DFT results

* Rh2SnPb3 (Fmm2): HSE06 volume 21 Å³ per atom
* barium scandium gold sulfide (BaScAuS3) (No. 63): PET-MAD-S 1.6 (machine-learned potential) volume 23 Å³ per atom
* intermetallic Ag2Ga (No. 189): r2SCAN volume 17 Å³ per atom
* Ge3MoSiV (No. 8): PET-OMat-S (machine-learned potential) volume 15 Å³ per atom
* TiPt7 (I4/mmm): MACE-MPA-0 (machine-learned potential) volume 15 Å³ per atom
* Sr3YZn4 (P4/mmm): PBEsol volume 26 Å³ per atom
* Ti2NbPd8 (C2/m): PBEsol volume 15 Å³ per atom
* hafnium titanium carbide (HfTi2C2) (No. 166): SevenNet-l3i5 (machine-learned potential) volume 13 Å³ per atom
* Ca3Y3P3Te2S (Cm): LDA volume 24 Å³ per atom
* As4BiSb3Sc4Y4 (No. 160): PBEsol volume 24 Å³ per atom
* ordered Mn3Ge0.5Si0.5 (No. 200): r2SCAN (remark: doubtful: the run may have ended in a false, metastable or unconverged electronic or spin state) volume 12 Å³ per atom
* niobium cobalt phosphide (NbCoP) (No. 62): PBEsol volume 12 Å³ per atom
* barium strontium gold arsenide (BaSrAu2As2) (No. 119): PET-MAD-S 1.6 (machine-learned potential) volume 26 Å³ per atom
* tantalum silver sulfide (TaAgS2) (No. 194): r2SCAN volume 19 Å³ per atom
* intermetallic Ni5PdFe2 (No. 139): PBEsol volume 11 Å³ per atom
* Bi2CaCdN2Sr4 (No. 123): LDA volume 25 Å³ per atom
* Hf2Zn2Ga (Cmmm): PET-MAD-S 1.6 (machine-learned potential) volume 17 Å³ per atom
* potassium rubidium cobalt fluoride (KRbCoF6) (No. 216): CHGNet 0.3.0 (machine-learned potential) volume 17 Å³ per atom
* Cu2ZnGeTe2Se2 (Fmm2): r2SCAN volume 24 Å³ per atom
* titanium niobium antimonide (Ti2NbSb) (No. 123): N12 volume 17 Å³ per atom
* intermetallic BaZnInGa2 (No. 44): r2SCAN volume 24 Å³ per atom
* indium gallium aluminum telluride (InGaAlTe3) (No. 8): SevenNet-l3i5+D3(BJ) (machine-learned potential) volume 31 Å³ per atom
* In2Ga2STe5 (Cm): HSE06 volume 33 Å³ per atom
* Ni3Cu2Ga (C2/m): HSE06 (remark: doubtful) volume 11 Å³ per atom
* silver manganese oxide (AgMnO2) (No. 12): PBEsol (remark: not the ground state) volume 12 Å³ per atom
* ordered Cd0.25Hg0.75Te (No. 31): r2SCAN volume 36 Å³ per atom
* AlGaPtSiSr (No. 5): PET-OMat-S (machine-learned potential) volume 20 Å³ per atom
* intermetallic Ru3Co (No. 194): r2SCAN volume 13 Å³ per atom
* BaSrBi2O6 (Cm): PBEsol volume 16 Å³ per atom
* intermetallic VW2Fe4Ga (No. 47): PET-OMat-S (machine-learned potential) volume 13 Å³ per atom
* hafnium manganese oxide (HfMn5O6) (No. 174): PET-OMat-S (machine-learned potential) (remark: not the ground state) volume 13 Å³ per atom
* Ba2IrRhSb2F2 (P-4m2): r2SCAN volume 23 Å³ per atom